## FePdNi4(100) (C2/m), 15.1 Å film
DFT-HSE06 results
calculated band gap: 0.0 eV

## InTeS(001) (Cmcm), 14.2 Å film
HSE12s+SOC results
calculated band gap: 0.0 eV